Calculated properties

Q: What does RPBE on rescaled r2SCAN geometries give for a suspended (0001)-oriented film, 2.45 nm in thickness, of ditantalum nitride (Ta2N) (P-3m1) (atomic layers: 15, termination: Ta on N (both faces), unrelaxed first interlayer spacing: 1.26 Å, temperature: 300 K, current direction: [11-20]) (remark: not checked against measurements)?
A: The ballistic conductance normalised to width is 17.1 G₀/nm, the conductance per unit cross-section in the ballistic limit is 0.537 ×10¹⁵ S/m², the Sharvin conductance per unit area relative to the bulk value is 0.791 and the fraction of bulk conductivity at the same constant scattering time is 0.636.

Task: estimate the result of a collision-limit estimate on ωB97M(2)//PBE0-D3(BJ) for the gas-phase reaction In(SiH3)Cl2 → InCl2 + SiH3 (remark: not checked against measurements).
Answer: upper limit of log10 k∞ (k∞ in s⁻¹) at 200 °C -10.9, upper limit of log10 k∞ (k∞ in s⁻¹) at 300 °C -5.9 and upper limit of log10 k∞ (k∞ in s⁻¹) at 400 °C -2.4

Q: What does RPBE//r2SCAN+rVV10 give for the reaction Zr(dmae)3* + F* → Zr vacancy + ZrF(dmae)3(g) (dmae = 2-dimethylaminoethoxide) at a top Zr atom (originally bonded to 6 F; already out on the surface, 6.4 Å from its lattice site) on fluorinated monoclinic ZrO2(-111), with 18.0 F per nm² (in a rebuilt form of the surface, 1.33 nm² cell) (remark: not checked against measurements; crowded by its periodic images; includes a rearrangement of the surface; the surface has many rebuilt forms, and lower ones may exist; the surface is metastable, as it has a lower form)?
A: The E_des of the etch product is -0.11 eV.

Q: What does a mean-field microkinetic model on optB88-vdW//rev-vdW-DF2 (worse than guessing on published processes) give for the Ru(DMPD)(EtCp)/O3 thermal ALD process for Ru on Ru(10-11) (doses: 10 Pa for 2 s then 100 Pa for 10 s, with 5 s purges, dmpd: 2,4-dimethylpentadienyl) (remark: this model missed its lab check; the model has no sink for the precursor's carbon, so any that stays limits growth; no sign that the precursor is stable; saturation is unsure, as dense layers rebuild the surface)?
A: The highest temperature of the ALD window, scanned from 50 to 400 °C is 400 °C.

Q: What does harmonic transition-state theory on RPBE//rev-vdW-DF2 give for the reaction Ir(EtCp)(cod)* + H* → Ir(cod)* + EtCpH* on Ir(211) (EtCpH: 1-ethylcyclopentadiene, cod: 1,5-cyclooctadiene) (remark: the saddle is only one stage's, and another may be higher; the barrier may be far too high, as the path may not begin at the reactant's lowest pose; DFT didn't follow the whole path)?
A: The log₁₀(k_−1/s⁻¹), reverse step, per site with θ = 1 for each reacting adsorbate, T = 300 °C is -20.0.

Task: estimate the RPBE on rescaled r2SCAN geometries result for a suspended (001)-oriented film, 2.93 nm in thickness, of tantalum arsenide (TaAs) (I41md) (asymmetric slab of 20 atomic layers, Ta-terminated top surface) (remark: this method missed its lab check on elements' work functions).
Answer: mean work function φ (upper and lower surfaces) 4.46 eV

Task: estimate the DFT (PBEsol) result for a single In adatom on monolayer MoTe2 (remark: the same calculation in r2SCAN+rVV10 missed its lab check on barriers; the program warned about an electronic state).
Answer: adatom migration barrier for hopping in the most favorable direction 0.120 eV

Task: estimate the rev-vdW-DF2//r2SCAN+rVV10 result for the reaction O-Zr(OtBu)3* + H2O → O-Zr(OH)(OtBu)2* + tBuOH (co-reactant's ligand exchange; following O-H* + Zr(OtBu)4 → O-Zr(OtBu)3* + tBuOH; the grafted Zr is bonded to two O of the surface) on hydroxylated monoclinic ZrO2(-111), with 4.5 bridging OH per nm² (1.33 nm² cell) (remark: r2SCAN+rVV10 missed its lab check on barriers; a higher saddle may lie on the way; the barrier may be largely the molecule's release from another site).
Answer: activation energy from the adsorbed state 0.99 eV, TS energy relative to isolated reactants -0.13 eV, reverse activation energy relative to the adsorbed products 0.48 eV and effective barrier with desorption included (largest climb from any state to a later one along the reaction path) 0.99 eV

Task: estimate the RPBE result for an ordered alloy with O on 1 of 8 N sites in AlN (P63mc) (wurtzite structure, neutral Al8N7O cell of symmetry Cm, in shear on (10-10) along [-12-10], other stresses relaxed) (remark: the structure may change to another form before the highest stress; may be of another magnetic state; the cell distorts with no load, and only one orientation of that was followed).
Answer: true shear stress at a shear strain of 6.6% 5.92 GPa, true shear stress at a shear strain of 10.1% 8.47 GPa, true shear stress at a shear strain of 11.8% 9.91 GPa, true shear stress at a shear strain of 13.6% 11.2 GPa, true shear stress at a shear strain of 17.1% 13.5 GPa and true shear stress at a shear strain of 20.6% 15.2 GPa

Q: What does r2SCAN+rVV10 give for (In, Nb) co-doped BaZrO3 perovskite (1 In and 1 Nb on Zr sites per 8 f.u.) (minimum-energy configuration among those examined, no residual stress, sp. gr. P-1) (remark: not checked against measurements; its symmetry isn't settled)?
A: The O character of the VBM is 0.87, the In character of the VBM is 0.10, the fraction of Nb character at the bottom of the conduction band is 0.52, the fraction of Zr character at the bottom of the conduction band is 0.37 and the fraction of O character at the bottom of the conduction band is 0.09.

Task: estimate the PBEsol on rescaled r2SCAN geometries result for a suspended (001)-oriented film, 0.55 nm in thickness, of zirconium disilicide (ZrSi2) (Cmcm) (3-atomic-layer-thick film).
Answer: density of states at the Fermi level 0.491 states/(eV atom)

Q: What does HSE06 on r2SCAN geometries give for an O atom (bonded to 2 Ga and 1 Zn; 2.90 Å from the defect) at an O vacancy (charge +2; the missing O was bonded to 2 Ga and 1 Zn; nearest metals Zn at 2.5 Å, Ga at 2.9 Å, Ga at 2.9 Å, Zn at 2.9 Å and Ga at 3.1 Å) in amorphous Ga-Zn oxide (Ga:Zn = 1:1) (remark: such values missed their lab check; a learned potential made the glass; includes a lasting rearrangement of the glass)?
A: The C_Q(¹⁷O) is 4.81 MHz.

Q: What does HSE06 on r2SCAN geometries give for amorphous In-Ga-Zn oxide (In:Ga:Zn = 1:3:2) (defect-free) (remark: such values missed their lab check; a learned potential made the glass)?
A: The maximum mean magnitude of the ⁶⁷Zn nuclear quadrupole coupling constant C_Q over 8 quenched samples is 24.1 MHz, the 1σ inter-sample scatter of the mean ⁶⁷Zn NQCC magnitude, C_Q, over 8 quenched models is 1.1 MHz, the gallium-71 mean absolute C_Q (average of 8 quenched samples) is 16.7 MHz, the mean size of the quadrupole coupling C_Q of ⁷¹Ga, lowest of 8 quenched samples is 14.9 MHz, the average magnitude of the ⁷¹Ga quadrupole coupling constant C_Q, maximum of 8 quenched samples is 18.7 MHz and the 1σ spread in mean magnitude of C_Q for ⁷¹Ga between 8 independently quenched samples is 1.1 MHz.

Task: estimate the r2SCAN+rVV10 result for the reaction Al(Me2amd)* + 2 F* → Al vacancy + AlF2(Me2amd)(g) (Me2amd = N,N'-dimethylacetamidinate) at a top Al atom (originally bonded to 6 F) on α-AlF3(01-12), six-coordinated site (1.92 nm² supercell) (remark: not checked against measurements).
Answer: E_des of the etch product 6.30 eV

Task: estimate the DFT (r2SCAN) result for a Ga atom (with a share of the trapped electrons; neighbours O at 1.84, 1.91 and 1.96 Å; nearest metal Ga at 2.54 Å; 3.81 Å from the defect) at an O vacancy holding one H (charge -1; as H on metal; the missing O was bonded to 2 In and 2 Ga; nearest metals Ga at 1.7 Å, Ga at 1.9 Å, In at 2.9 Å, In at 3.4 Å and In at 3.4 Å) in amorphous In-Ga-Zn oxide (In:Ga:Zn = 3:2:1) (remark: such values missed their lab check; a learned potential made the glass; it may ionize in a larger cell; metals trap two of the electrons, and in HSE06 such forms are almost never as stable as charge +1; includes a lasting rearrangement of the glass).
Answer: ⁷¹Ga QCC (C_Q) 14.5 MHz and ηQ 0.76

Q: What does DFT (r2SCAN) give for a Zn atom (bonded to 4 O; 3.73 Å from the defect) at an O vacancy (charge +2; the missing O was bonded to 2 In and 1 Zn; nearest metals In at 2.1 Å, Zn at 2.4 Å, In at 3.0 Å, Zn at 3.0 Å and In at 3.2 Å) in amorphous indium zinc oxide with an atomic In:Zn ratio of 2:1 (remark: such values missed their lab check; a learned potential made the glass; includes a lasting rearrangement of the glass)?
A: The C_Q (e²qQ/h) of ⁶⁷Zn is 29.0 MHz and the ηQ is 0.80.

Task: estimate the PBEsol on r2SCAN geometries result for Pd at a substitutional site in tantalum (Ta) (P42/mnm) (most favorable crystallographically distinct site) (remark: not checked against measurements).
Answer: solution energy of Pd relative to bulk Pd -0.94 eV

Task: estimate the DFT (r2SCAN) result for a Si substitutional on Al neighboring H in an interstitial position in aluminum arsenide (AlAs) (charge 0, C3v symmetry, atom: the defect's H, with 1 Si as neighbours).
Answer: largest eigenvalue of the on-site force-constant matrix (all other atoms held fixed) 11.6 eV/Å², on-site force constant along the intermediate principal axis (all other atoms fixed) 2.85 eV/Å², on-site IFC (softest axis, other atoms fixed) 2.85 eV/Å² and harmonic zero-point energy difference (H minus D) 63 meV

Task: estimate the r2SCAN-D4/SMD//B3LYP-D4 with no outer waters result for the reaction of [Cu(H2O)6]²⁺ with C4H5NO4²⁻ in water to give [Cu(C4H5NO4)(H2O)2] and 4 H2O (ligand, in any protonation state: L-aspartate) (remark: the same calculation in ωB97M-V/SMD missed its lab check; the method's mean absolute error on like measurements is 10.1 log units).
Answer: log10 of the stability constant at 25 °C 23.5

Q: What does DFT (r2SCAN) give for a Ga atom (bonded to 5 O; 3.61 Å from the defect) at an O vacancy holding one H (charge -1; as H on metal; the missing O was bonded to 2 Ga and 2 Zn; nearest metals Zn at 1.6 Å, Ga at 1.8 Å, Ga at 2.1 Å, Zn at 2.2 Å and Ga at 3.2 Å) in amorphous gallium zinc oxide with an atomic Ga:Zn ratio of 5:1 (remark: not checked against measurements; a learned potential made the glass; metals trap two of the electrons; without the cell's charged background, about 0.2 eV higher per unit of positive charge; with the core hole its sign may differ)?
A: The initial-state ΔBE(Ga 1s) vs. the Ga mean in the defect-free film is -0.50 eV and the initial-state gallium 1s core-electron binding energy minus that of the same atom without the defect is -0.11 eV.

Task: estimate the DD-PBE0 on HSE06 geometries result for a Cl substitutional on O neighboring a native O interstitial in alpha-alumina (R-3c) (charge 0, spin 1/2, about C1 symmetry, nucleus: Al with 7 O at 1.87 to 2.18 Å, 1.95 Å from the atom with the most spin) (remark: this charge is never the stable one; the isotropic part lacks core polarization).
Answer: ²⁷Al Fermi contact coupling A_iso -33.3 MHz and b(²⁷Al) = (A∥ − A_iso)/2 -0.75 MHz

Q: What does DFT (r2SCAN) give for a Si dangling bond back-bonded to three Si atoms near the HfSiO4/Si(001) interface (0.5 Å into the Si from interface 2, the lower (001) face of Si against HfSiO4, total charge 0, reaction: Si• + H2O → Si-OH + H) (remark: one path at one site in one model; the released atom ends up bonded, not free; an end point may not be fully relaxed; more than one step, with one saddle converged; the path dips below its start; the path dips below its end; only H's modes are counted; not checked against measurements)?
A: The ΔZPE of the forward barrier for H is -0.266 eV, the ZPE correction to the forward barrier (D) is -0.188 eV, the ZPE(transition state) − ZPE(final state) for hydrogen is -0.147 eV, the zero-point shift of the backward barrier, ²H is -0.104 eV, the reaction ZPE change, products minus reactants, with ¹H is -0.119 eV and the ΔZPE of reaction for D is -0.084 eV.

Q: What does DFT (PBEsol) give for the type A step (close-packed edge, {100}-type riser) between (111) terraces of nickel (Ni) (Fm-3m) (9-fold coordinated Ni atom (neighbors within 2.94 Å) on the stepped (112) surface with 5.7 Å wide terraces and unreconstructed single-layer steps)?
A: The displacement u⊥ from the bulk lattice site (normal to the vicinal plane, positive outwards) is -0.04 Å, the average relative bond-length change Δd/d_bulk is -1.1 %, the εd − EF (occupied states only) is -1.87 eV and the local magnetic moment is 0.70 μ_B.

Q: What does DFT (r2SCAN) give for a suspended (01-12)-oriented film, 0.85 nm in thickness, of Al3Pt2 (P-3m1) (12-layer slab at 300 K, current in the [2-1-10] direction, from site projections within atomic spheres)?
A: The relative contribution of atomic layer 1 from the top (aluminum) to the ballistic conductance is 2.1 %, the fraction of the ballistic conductance carried by layer 2 from the top (Al/Pt) is 23.9 %, the relative contribution of atomic layer 3 from the top (aluminum) to the ballistic conductance is 2.5 %, the relative contribution of atomic layer 4 from the top (aluminum) to the ballistic conductance is 1.3 %, the fraction of the ballistic conductance carried by layer 5 from the top (Al/Pt) is 18.6 % and the relative contribution of atomic layer 6 from the top (aluminum) to the ballistic conductance is 1.6 %.